Compound	Symmetry	Method	Result
C₅H₇N₂O₃PZn	P2₁/c, no. 14	r2SCAN+rVV10 shifted to the HSE06 gap	principal index of refraction at λ = 589 nm with vibration direction 34° from c 1.65; refractive index along the b axis at 589 nm 1.76; index of refraction at 589 nm along a principal axis tilted 56° from a 1.95
PtPSe₄	C2/m, no. 12	r2SCAN+rVV10	interband ε2 averaged over 800–2500 nm 7.7
NiC₈H₁₂S₄	P-1, no. 2	r2SCAN+SOC	SOC-induced valence-band spin splitting 0.00 meV; spin-splitting coefficient αVB 0.00 eV Å; CB spin splitting 0.00 meV; spin-splitting strength α in the conduction band 0.00 eV Å
Al₂(SeO₄)₃ (aluminum selenate)	R-3, no. 148	r²SCAN	volume per atom 13.1 Å3/atom
Hf₂MnPd	Fm-3m, no. 225	r²SCAN	average atomic basin volume of hafnium from Bader analysis 14.2 Å3; average atomic basin volume of manganese from Bader analysis 17.7 Å3; average atomic basin volume of palladium from Bader analysis 21.1 Å3
K₂CaCdSb₂	P-4m2, no. 115	r2SCAN+rVV10 shifted to the HSE06 gap	ordinary refractive index at 589 nm 3.55; refractive index nc at 589 nm 3.39
MnPd₆Pt₂	C2/m, no. 12	r²SCAN	average atomic basin volume of manganese from Bader analysis 10.2 Å3; average atomic basin volume of palladium from Bader analysis 14.9 Å3; average atomic basin volume of platinum from Bader analysis 17.5 Å3
BaGa₄Al₃	P4/mmm, no. 123	r²SCAN	enthalpy of formation -0.25 eV per atom
LaPtZn₂Si	Imm2, no. 44	r²SCAN	mean atoms-in-molecules (AIM) charge on La 1.58 e; mean atoms-in-molecules (AIM) charge on Pt -1.43 e; mean atoms-in-molecules (AIM) charge on Zn -0.02 e; mean atoms-in-molecules (AIM) charge on Si -0.10 e
NbFeB₄	P6/mmm, no. 191	r²SCAN	CIELAB lightness L* 80; a* (CIELAB colour) -1; b* 2; CIE 1976 a,b chroma 2
NaPu₄O₁₂	P-1, no. 2	r2SCAN+U	volume per atom 16.3 Å3/atom
Ta₆FeAs₂	P-62m, no. 189	r²SCAN	DOS at EF 0.61 per eV per atom
BaRh₃Ga₂	P6/mmm, no. 191	r²SCAN	stiffness coefficient c11 195 GPa; stiffness coefficient c12 62.8 GPa; stiffness coefficient c13 105 GPa; stiffness coefficient c33 217 GPa; stiffness coefficient c44 67.1 GPa
Ti₄AlSb	C2/m, no. 12	r²SCAN	shear elastic modulus 70.2 GPa; modulus of elasticity 177 GPa; negative ratio of transverse to axial strain 0.26; ρ 5.43 g/cc; bulk modulus under hydrostatic loading 123 GPa; Ranganathan–Ostoja-Starzewski anisotropy index 0.67
Sc₃TiTa₃N₈	R-3m, no. 166	r²SCAN	mean atoms-in-molecules (AIM) charge on Sc 1.82 e; mean atoms-in-molecules (AIM) charge on Ti 1.98 e; mean atoms-in-molecules (AIM) charge on Ta 2.28 e; mean atoms-in-molecules (AIM) charge on N -1.79 e
Zr₂Ti₄Co₃N₃	C2/c, no. 15	r²SCAN	worst-axis resistivity scaling figure of merit ρ0 × λ 53.4 ×10⁻¹⁶ Ω m²